Simulation summary

Crystal & Space group & Functional & Result \\
\hline
CoV(BO3)2 & R-3 & DFT (r2SCAN) & formation enthalpy -2.29 eV/atom \\
pyrochlore Lu2Ge2O7 & Fd-3m & hybrid DFT (HSE06) & calculated E_g (with SOC) 5.29 eV; formation energy ΔE_cp relative to the most competing phases 6 meV per atom \\